First-principles data

Q: What does DFT (PBEsol) give for Hf2NbIn (P4/mmm, no. 123)?
A: The single-crystal elastic constant C33 is 139.9 GPa, the single-crystal elastic constant C44 is 78.00 GPa, the direction-averaged Drude plasma frequency is 4.571 eV, the in-plane Drude plasma frequency is 5.150 eV, the bulk resistivity × MFP, directional mean is 10.61 10⁻¹⁶ Ω m² and the resistivity–mean free path product in the basal plane is 8.497 10⁻¹⁶ Ω m².

Task: estimate the DFT (r2SCAN) result for ScCuSe2 (P-421m, no. 113).
Answer: crystallographic density Dx 5.462 g/cm^3, ⟨dNN⟩ 2.542 Å, lattice constant a 6.238 Å, unit-cell parameter c 4.164 Å and mean bond length between the Se site and its 5 nearest neighbours 2.626 Å
In experiments on ScCuSe2 (trigonal, P-3), the density is 5.39 g/cm³ (X-ray).

Q: What does hybrid DFT (HSE06) give for Zr2TiN3 (Immm, no. 71)?
A: The average volume per atom is 11.1 Å^3/atom.

Q: What does r2SCAN+rVV10 give for ZrZnCu (P-6m2, no. 187)?
A: The average volume per atom is 15.7 Å^3/atom.